Compound; System; Method; Remark; Result
NH2/NH-terminated amorphous Si3N4 (4.3 NH2/nm², 4.3 NH/nm²); "reaction RuO4 → RuO4* (in which the surface's Si-N bond parts) at a full inhibitor layer of 2,2,6,6-tetramethyl-3,5-heptanedione (enol) (bound by Hthd + NH2* → C11H19O2* + NH3; 1.7 per nm²), less one molecule per cell,, 1.16 nm² cell, gas at 10 Pa"; transition-state theory on optB88-vdW//r²SCAN+rVV10; "not checked against measurements; from a constrained structure, not a true saddle; its edge-sharing tetrahedra may be unusually reactive; one patch of a glass that a learned potential made; the final products' energy is unknown; the reference layer relaxed to a lower form; the slab has a lower form; with estimated vibrations"; "log10 of the site-normalized net reaction rate in s⁻¹ at 150 °C, with competing channels neglected -42.4; log10 of the site-normalized net reaction rate in s⁻¹ at 250 °C, with competing channels neglected -34.1; log10 of the site-normalized net reaction rate in s⁻¹ at 350 °C, with competing channels neglected -28.5"
SiMe3(OEt) adsorbed on hydroxylated monoclinic HfO2(-111), with 2.3 terminal OH and 2.3 bridging OH per nm²; coverage 0.76 per nm², intact; r²SCAN+rVV10; -; "closest bonding distance of adsorbate O to surface Hf 2.40 Å; largest change in Si-O bond length on adsorption 0.072 Å; largest change in C-O bond length on adsorption 0.047 Å; largest change in C-H bond length on adsorption -0.013 Å"
reaction Al(CH3)3* → Al(CH3)2* + CH3* on Al-terminated RuAl(100) precovered with 2.8 CH3 per nm²; 1.07 nm² cell; harmonic transition-state theory on optB88-vdW//rev-vdW-DF2; "the same calculation in rev-vdW-DF2 missed its lab check on clean surfaces' barriers; may be too fast, as any rise to the separated fragments isn't counted"; "log10 k_fwd (s⁻¹) at 200 °C 3.5; log10 k_fwd (s⁻¹) at 300 °C 5.2; log10 k_fwd (s⁻¹) at 400 °C 6.5; log10 of the reactive uptake coefficient at 300 °C, excluding site blocking by the layer -0.5"
the aqueous cleavage of the Zn-O bond of Zn(OH)(H2O)2-OZn(OH)(H2O)2 (a cluster model of an oxide of In, Ga, Zn or Sn, such as IGZO or ITO) by Cl⁻; 3 further explicit waters, etchant at 1 mol/L, an alternative to the lowest path found, a path on which the metal first binds the new group; r²SCAN-D4/SMD//B3LYP-D4; "this method missed its lab check; rough, as a constrained structure stands in for a saddle; the metal has fewer neighbors than in many solids, so may react far more easily than its film; the metal may hold too few waters; ωB97M-V's barriers on metals are below measured ones; forms with a further bridge, which can be much lower, were left out"; Gibbs free energy of activation ΔG‡ at 25 °C for the greatest climb from the reactants or any previously reached minimum 54.0 kJ/mol
pristine Ru(0001); "surface Ru atom (bonded to 9 Ru, and to Si of the adsorbate; level with the adsorbate-free surface's top heavy atom) beside reacted SiMeCl3 (split into CH3Cl2Si (on Ru) and Cl (on Ru)), coverage 0.99 per nm²"; r²SCAN ΔSCF on r²SCAN+rVV10 geometries; "its lab check passed, but had no case like this; other products may be lower"; "Ru 3d5/2 core-level binding energy (CLBE, Fermi-level reference, aligned to one measured peak) 279.58 eV; Ru 3d5/2 core-level shift with respect to the substrate line -0.41 eV; initial-state Ru 3d5/2 chemical shift referenced to the substrate signal -0.47 eV; Ru 3d5/2 XPS shift due to final-state effects, measured from the substrate's own peak 0.06 eV"
C6H6 adsorbed on Si-terminated Mo3Si(110); -; rev-vdW-DF2; -; "adsorption zero-point energy difference, adsorbed minus free state 0.02 eV; adsorbate net charge from Bader charge analysis 0.02 e; ΔΦ_ads at an area of 1.35 nm² per adsorbate -0.32 eV; highest unscaled harmonic adsorbate frequency ω_max 3100 cm^-1"
amorphous phase of In-Ga-Zn-O with 3:2:1 cation stoichiometry; Ga atom (bonded to 5 O at 1.85 to 2.07 Å), defect-free, quenched sample 2; LAK on r²SCAN geometries; "such values missed their lab check; a learned potential made the glass"; ⁷¹Ga quadrupole coupling C_Q (eQV_zz/h) 11.3 MHz
pristine W(110); ordered monolayer of the thiol C7H8S (R-SH → RS* + ½ H2, R = benzyl), 4.04 molecules per nm², 2 per cell; rev-vdW-DF2; -; "⟨N_bonds⟩ (molecule–surface) 3.5 per molecule; mean bonding distance between sulfur in the molecule and tungsten in the surface 2.59 Å"
amorphous phase of In-Ga-Zn-O with 1:4:1 cation stoichiometry; "Ga atom (neighbours O at 1.86, 1.89, 1.90 and 1.95 Å; nearest metal Ga at 2.90 Å; 2.39 Å from the defect) at an O vacancy holding one H (charge 0; as H on metal; the missing O was bonded to 1 In and 3 Ga; nearest metals Ga at 1.8 Å, Ga at 2.0 Å, Ga at 2.4 Å, In at 2.5 Å and Ga at 3.3 Å)"; DFT (r2SCAN); "not checked against measurements; a learned potential made the glass; this method's Ga and In couplings were 30 to 70% too small in two measured radicals; the isotropic part lacks core polarization; this form is never the stable one in HSE06"; "a_iso for ⁶⁹Ga 322 MHz; ⁶⁹Ga principal HFCC (smallest in magnitude) 295 MHz; ⁶⁹Ga hyperfine principal value (intermediate in magnitude) 300 MHz; largest-magnitude principal component of the gallium-69 hyperfine interaction 372 MHz"
amorphous InGaZnO4 quenched at 270 K/ps; "Ga atom (neighbours O at 1.87, 1.90, 1.94 and 2.04 Å; H at 1.70 Å; nearest metal Ga at 3.04 Å; 1.7 Å from the defect) at an O vacancy holding two H (charge 0; as two H on metals; the missing O was bonded to 2 In and 2 Ga; nearest metals Ga at 1.8 Å, In at 2.1 Å, Ga at 2.4 Å, In at 2.5 Å and In at 3.6 Å)"; HSE06 ΔSCF on r²SCAN geometries; "not checked against measurements; a learned potential made the glass"; XPS chemical shift ΔEb of the Ga 2p level relative to its mean in the defect-free film 0.24 eV
α-cristobalite SiO2(101) with 4.9 Q³ silanols/nm²; "C atom (in C4H13N2OZr; bonded to 3 H and N; C-N 1.47 Å; one of 3 alike) of the adsorbed product of the step O-Zr(NMe2)3* + H2O → O-Zr(NMe2)2(OH)* + HNMe2 (earlier: Zr(NMe2)4 binds at O-H and loses NMe2 as HNMe2), coverage 0.61 per nm²"; HSE06 ΔSCF on r²SCAN+rVV10 geometries; "its lab check passed, but had no case like this; the product may have lower forms"; BE(C 1s) relative to E_vac of the surface prior to adsorption (single-line experimental calibration) 291.06 eV
dissociation of adsorbed CCHCHCCHC into adsorbed CCHCHC and CHC on the Si-terminated C54 TiSi2(111) surface; -; harmonic transition-state theory on rev-vdW-DF2; "this method missed its lab check on barriers; the surface itself rearranges"; "log10 k_fwd (s⁻¹) at 200 °C -6.3; log10 k_fwd (s⁻¹) at 300 °C -2.8; log10 k_fwd (s⁻¹) at 400 °C -0.3; log10 of the site-normalized backward rate constant in s⁻¹ at unit coverages, 300 °C 2.8"
the transition state of the gas-phase ligand exchange Ta((CH3)3CN)(N(CH3)2)3 + AlH3 → TaH((CH3)3CN)(N(CH3)2)2 + AlH2(N(CH3)2); singlet path, step 2 of 2; ωB97X-D3(BJ); -; "imaginary-mode wavenumber (magnitude) 215 cm^-1; Ta–Al bond length (additional bond between the reactants) 2.74 Å; Mayer bond order for the additional inter-reactant Ta-Al bond 0.27; N–Al bond length (additional bond between the reactants) 2.47 Å; Mayer bond order for the additional inter-reactant N-Al bond 0.27; Hirshfeld fragment charge (first reactant) 0.15 e"
TiN(111), with a full layer of O in the places of the next N, and H on one O in three; C atom (bonded to H, O and C, and to Ti of the surface) of intact adsorbed benzaldehyde, coverage 1.08 per nm²; RPBE ΔSCF on r²SCAN+rVV10 geometries; "not checked against measurements; an idealized termination; a bond of the surface opens"; core-level C 1s binding-energy shift (relative to C bonded to H, O and C in gaseous benzaldehyde, after adding the adsorbate-free surface's work function) -4.59 eV
fragmentation of gaseous SiH3Br⁺ to SiH2Br⁺ and a neutral H atom; -; ωB97M-V//ωB97X-D3(BJ); not checked against measurements; E_diss at 0 K 1.09 eV
amorphous In-Zn oxide (In:Zn = 1:1); O atom (bonded to 1 In and 3 Zn at 1.92 to 2.09 Å), defect-free, quenched sample 3; HSE06 on r²SCAN geometries; "such values missed their lab check; a learned potential made the glass"; ¹⁷O QCC (C_Q) -2.15 MHz
rutile SnO2; Al_Sn defect, charge -1, no free-carrier scattering, 1e20 defects/cm³, averaged over directions; PBEsol (partly with r²SCAN force constants) + T-matrix and Boltzmann transport; "the same calculation in r2SCAN missed its lab check on dopants that give free carriers; the defect's scattering is probably a little low"; "κL at 200 K 48.4 W/mK; κL at 400 K 23.4 W/mK; κL at 600 K 15.4 W/mK"
bare Mo(110) surface; (dimethylamino)dimethyl(3,3,3-trifluoropropyl)silane adsorbed, 1.12 nm² cell; transition-state theory on rev-vdW-DF2//r²SCAN+rVV10; this method missed its lab check on desorption; "Arrhenius E_des for intact molecular desorption at 250 °C 1.18 eV; lg(k_des/s⁻¹), molecular desorption, T = 150 °C 5.8; lg(k_des/s⁻¹), molecular desorption, T = 250 °C 8.5; lg(k_des/s⁻¹), molecular desorption, T = 350 °C 10.3; lg(k_des/s⁻¹), molecular desorption, T = 450 °C 11.6"
freestanding (101)-oriented monoclinic ZrO2 (P21/c) thin film with a thickness of 12 cation layers; bare; r²SCAN+rVV10; "not checked against measurements; the k-mesh can miss a band edge"; "ionisation energy I (mean of top and bottom faces) 6.21 eV; mean electron affinity of the two faces 1.94 eV; calculated Eg (counting any surface states) 4.27 eV"
bare Cu(111) surface; "reaction Ru(EtCp)2 → C14H17Ru* + H* (by C-H scission; Ru(EtCp)2 = bis(ethylcyclopentadienyl)ruthenium) at a full inhibitor layer of 1-hexyne (bound by BuCCH → C6H9* + ½ H2; 6.1 per nm²), less one molecule per cell,, 1.48 nm² cell"; r²SCAN+rVV10; the inhibitors move aside, over an unknown barrier; "C–H distance of the forming or breaking bond in the activated complex 1.82 Å; H–Cu distance of the forming or breaking bond in the activated complex 1.65 Å; C–Cu distance of the forming or breaking bond in the activated complex 2.23 Å"
B on N's site in free-standing monolayer h-BN; -; hybrid DFT (HSE06); -; "equilibrium charge state at midgap 0.00 e; q_max (stable charge states) 0.00 e; lower end of the range of stable charges -1 e"
interstitial H near the interface of monoclinic HfO2(001) on amorphous SiO2; 5.6 Å into the monoclinic HfO2 from interface 2, bonded to 1 O at charge +1, bonded to 3 Hf at charge -1; DFT (r2SCAN); "one site in one model; a metastable level in HSE06; the H stays a proton, with its electrons on the stack's own atoms; the same calculation in HSE06 missed its lab check"; CTL (+1/0) relative to the m-HfO2 VBM 4.50 eV
intermediate species in the vapor-phase ligand exchange of MoOCl3 with AlH(CH3)2 producing MoH(O)Cl2 and Al(CH3)2Cl; doublet, with both the old and the new bonds; ωB97M-V//ωB97X-D3(BJ); not checked against measurements; ΔH_298 with respect to the isolated reactants -161.9 kJ/mol
the aqueous conversion of [CoCl(OH)(H2O)3] (trigonal bipyramidal, quartet) to [CoCl(OH)(H2O)4] (octahedral, quartet); balanced by liquid water; r²SCAN-D4/SMD//B3LYP-D4 with no outer waters; not checked against measurements; standard Gibbs free energy change at 25 °C 8.6 kJ/mol